Calculated properties

- zinc-blende SiGe in F-43m, P on Ge's site next to Sb on Si's site, an ordered alloy, charge +1, spin 1/2, about C3v symmetry: HSE06 total spin population on the Ge atoms 0.29 electrons, total spin population on the P atoms 0.26 electrons, total spin population on the Sb atoms 0.23 electrons, total spin population on the Si atoms 0.23 electrons
- MgZnO2 (Pmc21) with Sb on 12.5% of the Zn sites (2.6×10²¹ cm⁻³), ordered alloy, periodic array of neutral dopants, at the undoped r2SCAN lattice, site symmetry m, no spin-orbit coupling: TASK on r2SCAN geometries (remark: not checked against measurements; the host is distorted throughout the cell; another form is close in energy, and other methods may prefer it) computed energy gap between the highest occupied and lowest unoccupied bands of the doped cell on the k-point mesh 0.957 eV
- cubic IrAl in Pm-3m, N atoms randomly occupying interstitial sites, 11.8 per 100 host sites, initial site from a DFT search: PBEsol (remark: the interstitials may not be on their most stable site; many interstitials left their starting site; not fully relaxed) minimum interatomic distance r_min for N-N pairs 2.48 Å, minimum N–Al nearest-neighbor distance 1.81 Å, minimum N–Ir nearest-neighbor distance 1.95 Å, minimum interatomic distance r_min for Al-Al pairs 2.69 Å, minimum Al–Ir nearest-neighbor distance 2.38 Å, minimum interatomic distance r_min for Ir-Ir pairs 2.62 Å
- monoclinic Ga2O3, Pd_Ga defect, at the Ga site with 6 O neighbors (average distance 2.00 Å), spin moment 0 μB in the +1 charge state and 1 μB in the 0 charge state: HSE06 (remark: the host also self-traps holes; such barriers missed their lab check, and real ones can be far lower) classical activation energy for hole capture at charge 0, from the CC diagram 0.35 eV, hole capture barrier from Marcus theory (initial charge state 0) 0.29 eV
- bare (100) surface of TiC, ordered monolayer of the thiol C10H5F17S (R-SH → RS* + ½ H2, R = 1H,1H,2H,2H-perfluorodecyl): rev-vdW-DF2 (remark: not checked against measurements; a small difference, which magnifies errors) ΔE_rxn per additional molecule for a coverage change from 2.68 to 3.06 nm⁻² (exothermic if negative) -0.4 eV, ΔE_rxn per additional molecule for a coverage change from 3.06 to 3.57 nm⁻² (exothermic if negative) -1.4 eV
- silyl-transfer reaction MoBr4 + SiH2Cl2 → Mo(SiHCl2)Br3 + HBr in the gas phase: r2SCAN-D4//ωB97X-D3(BJ) (remark: not checked against measurements) enthalpy change from reactants to products at 298 K 91.6 kJ mol⁻¹
- nitrogen interstitial in the subsurface region of NiAl(100) (Al-terminated), least tightly bound of 7 adsorbed N per cell (10.6 per nm²), incorporated at its most favorable site up to 2.15 Å into the slab, with the others kept on the surface: rev-vdW-DF2 (remark: metastable, as a structure with another adatom moved lies lower) maximum host displacement Δr_max due to all N atoms in the cell 0.65 Å, host-lattice strain energy per cell due to all N atoms 1.82 eV
- Si(100)-(2×1), with one Cl on each dimer atom, one impact of a neutral 25 eV Xe atom, incident along the normal, on a line that passes 1.91 Å from Si 1.2 Å below the top and 0.14 Å from Si 2.5 Å below the top, slab at 0 K, at the moment of the greatest force on the projectile: r2SCAN+rVV10 on r2SCAN geometries (remark: not checked against measurements; one trajectory, not a mean) potential energy U, with U = 0 for the slab at rest and the projectile infinitely far away 9.01 eV
- trigonal HfS2 in P-3m1, 1T phase, slip plane (0001), shear direction [2-1-10], remaining stresses relaxed to zero: r2SCAN+rVV10 (remark: this method missed its lab check; the indices depend on the axes' setting, which may be turned 180° about c from the usual one) ideal shear strength (ISS) taken as the first peak in true stress 0.52 GPa, τ_ideal/G 0.050
- INT2 for Si–O cleavage by H3PO4 in the SiO2 cluster model Si(OH)3-OSi(OSiH3)3 in aqueous solution, 3 further explicit waters, etchant at 1 mol/L, associative path; at this point: adduct: ωB97M-V/SMD//B3LYP-D4 Wiberg index of the scissile Si–O bond to the leaving group 0.33, q_IAO(central Si) 1.88 e, partial charge on the leaving oxygen from intrinsic atomic orbital analysis -0.83 e
- Al diffusion along the coincidence interface of Cu(111) with Al-terminated α-Al2O3(0001), matched at 13:4 surface cells, rotated by 13.9°, Al2O3 strained by -4.2% and -4.2%: r2SCAN (remark: this method missed its lab check; an idealized interface; the cell's two interfaces act on each other across the thin layer) energy of substitutional Al relative to the lowest-energy Al configuration there 0.09 eV, E(Al interstitial or interstitialcy) − E(most stable Al state there) 0.94 eV
- gaseous Mo(MeCp)2, name: bis(methylcyclopentadienyl)molybdenum: r2SCAN-D4//ωB97X-D3(BJ) EA_ad 0.44 eV